Simulation summary

Th3PuN6 (P-1) / r2SCAN meta-GGA / distance to the next valence band of its spin: 0.01 eV
Tl$_2$NiCl$_3$F (Immm) / r2SCAN+U / distance to the next valence band of its spin: 0.18 eV
K$_2$PuSbS$_4$ (P2/m) / r2SCAN+rVV10 / distance to the next valence band of its spin: 0.00 eV
AgPu2O8 (C2/m) / r2SCAN meta-GGA / distance to the next valence band of its spin: 0.13 eV
Li2CoGeS4 (Pc) / r2SCAN meta-GGA / distance to the next valence band of its spin: 0.00 eV
CuCrZrS4 (Cm) / r2SCAN meta-GGA / distance to the next valence band of its spin: 0.01 eV
KOsBr$_6$ (R$\bar{3}$m) / r2SCAN+rVV10 / distance to the next valence band of its spin: 0.30 eV
PuZrF$_7$ (P2$_1$) / r2SCAN meta-GGA / distance to the next valence band of its spin: 0.00 eV